1. GaAlSb2 [R3m]: DFT-PBEsol average volume per atom 28.9 A^3/atom
2. Ti5Co3 [P4/mmm]: DFT-r2SCAN average volume per atom 14.2 A^3/atom
3. BiAuW2O8 [C2/m, #12]: r2SCAN+rVV10 average volume per atom 13.4 A^3/atom
4. Y5ScN6 [C2/m]: DFT-HSE06 average volume per atom 14.0 A^3/atom
5. BaPt2In3 [Cmcm]: DFT-r2SCAN average volume per atom 23.9 A^3/atom
6. Sc8SbSi7O28 [Cm, #8]: DFT-PBEsol average volume per atom 11.7 A^3/atom
7. Lu2Cu2Sn [P4/mbm, #127]: DFT-r2SCAN average volume per atom 19.6 A^3/atom
8. Na3CuCl4 [Pmn2_1, #31]: DFT-r2SCAN average volume per atom 26.4 A^3/atom
9. Zn16Si8O31Te [P1, #1]: r2SCANh average volume per atom 11.7 A^3/atom
10. Ti8Pb [I4/mmm, #139]: DFT-r2SCAN average volume per atom 18.0 A^3/atom
11. Mg4GaAl3Cr4S16 [P2/m, #10]: DFT-r2SCAN average volume per atom 18.9 A^3/atom
12. Pb2Pa2O7 [Cc]: DFT-r2SCAN average volume per atom 17.4 A^3/atom